Relaxed structures from a DFT study of the reaction SiH(CH3)3* → SiH(CH3)2* + CH3* on Mo(110) precovered with 10.7 F per nm²

They can include metastable forms and reference structures, such as a clean host or a free molecule. Learned potentials proposed many of the starting structures, and made any amorphous part.

A slab (F12Mo64), relaxed in rev-vdW-DF2 with the first 32 atoms held:
76
Lattice="10.9074 0 0 -3.6358 10.2836 0 0 0 25" pbc="T T F"
Mo 0 0 6
Mo 2.727 0 6
Mo 5.454 0 6
Mo 8.181 0 6
Mo -0.909 2.571 6
Mo 1.818 2.571 6
Mo 4.545 2.571 6
Mo 7.272 2.571 6
Mo -1.818 5.142 6
Mo 0.909 5.142 6
Mo 3.636 5.142 6
Mo 6.363 5.142 6
Mo -2.727 7.713 6
Mo 0 7.713 6
Mo 2.727 7.713 6
Mo 5.454 7.713 6
Mo 0.909 1.285 8.226
Mo 3.636 1.285 8.226
Mo 6.363 1.285 8.226
Mo 9.089 1.285 8.226
Mo 0 3.856 8.226
Mo 2.727 3.856 8.226
Mo 5.454 3.856 8.226
Mo 8.181 3.856 8.226
Mo -0.909 6.427 8.226
Mo 1.818 6.427 8.226
Mo 4.545 6.427 8.226
Mo 7.272 6.427 8.226
Mo -1.818 8.998 8.226
Mo 0.909 8.998 8.226
Mo 3.636 8.998 8.226
Mo 6.363 8.998 8.226
Mo 1.844 2.55 10.429
Mo 0.923 5.122 10.423
Mo -3.618 10.28 10.408
Mo -0.88 10.266 10.426
Mo 4.562 2.568 10.495
Mo 7.278 2.577 10.47
Mo 9.996 2.57 10.454
Mo -1.805 5.14 10.479
Mo 3.651 5.13 10.504
Mo 6.363 5.136 10.457
Mo -2.715 7.699 10.505
Mo 0.007 7.697 10.474
Mo 2.729 7.706 10.495
Mo 5.46 7.718 10.488
Mo 1.821 10.276 10.477
Mo 4.541 10.281 10.455
Mo 1.042 1.183 12.553
Mo 9.316 1.246 12.579
Mo 6.469 1.264 12.614
Mo 0.124 3.721 12.616
Mo -0.723 6.245 12.646
Mo 1.784 6.378 12.636
Mo 7.3 6.357 12.649
Mo -1.84 9.002 12.614
Mo 6.33 9.091 12.642
Mo 3.615 1.237 12.698
Mo 2.636 3.849 12.66
Mo 5.567 3.851 12.667
Mo 8.207 3.867 12.668
Mo 4.678 6.409 12.653
Mo 0.905 9.077 12.684
Mo 3.675 9.05 12.698
F -0.641 8.009 14.045
F 6.721 2.874 14.138
F 3.946 2.955 14.072
F 9.47 2.953 14.096
F 3.026 5.502 14.091
F 8.634 5.609 14.135
F 2.108 8.018 14.068
F 4.895 8.098 14.13
F 7.591 8.139 14.055
F 5.745 5.458 14.213
F 4.233 0.108 14.333
F 7.047 0.136 14.288
